Computed values

We ran r²SCAN ΔSCF on r²SCAN+rVV10 geometries on a surface Ti atom (bonded to 5 N, and to C of the adsorbate; 0.1 Å above the adsorbate-free surface's top heavy atom) beside intact adsorbed Mo(CO)6 on bare TiN(100) (coverage 0.86 per nm²) (remark: its lab check passed, but had no case like this; its calibration, in a metal, may not carry over) and found that its core-level Ti 2p3/2 binding energy (from the Fermi level, calibrated to one measured line) is 454.69 eV.
We ran r²SCAN ΔSCF on r²SCAN+rVV10 geometries on a surface Ti atom (bonded to 8 Si, and to Cl of the adsorbate; 0.1 Å above the adsorbate-free surface's top heavy atom) beside intact adsorbed AlMe2Cl on pristine C54 TiSi₂(001) (areal coverage of 0.64 per square nanometer) (remark: its lab check passed, but had no case like this; the thin slab distorts; the surface is metastable, as it has a lower form; its calibration, in a metal, may not carry over; at best metastable, as a reacted form is lower) and found that its core-level Ti 2p3/2 binding energy (from the Fermi level, calibrated to one measured line) is 454.10 eV.
When a Ti atom (bonded to 5 N at 2.01 to 2.24 Å and 1 O at 2.19 Å; in the electrode's outer plane) in a stack of monoclinic HfO2(010) between TiN(001) electrodes is calculated with PBEsol ΔSCF on r²SCAN geometries (remark: atoms' shifts narrowly missed their lab check; one small model of the interface; the stack has a lower, rebuilt form), the core-level Ti 2p3/2 binding energy (from the Fermi level, calibrated to one measured line) is 455.56 eV, the core-level Ti 2p binding-energy shift (relative to the mean line inside the electrode) is 0.04 eV, the initial-state part of the Ti 2p shift (relative to the mean line inside the electrode) is 0.04 eV and the final-state (screening) part of the Ti 2p shift (relative to the mean line inside the electrode) is 0.00 eV.